Simulation summary

| Crystal | Space group | Functional | Effective mass of electrons [mₑ] |
|---|---|---|---|
| BAs | P42/mnm | GGA-PBEsol | 0.37 |